Simulation summary

## pre-reaction complex of the gas-phase ligand exchange Si(OCH₃)₄ + Zn(C₂H₅)₂ → Si(CH₂CH₃)(OCH₃)₃ + Zn(C₂H₅)(CH₃O), singlet
ωB97X-D3(BJ) results
separation of the zinc and oxygen atoms between which the reaction forms a bond: 2.39 Å
Mayer bond order of the Zn–O bond formed in the reaction: 0.07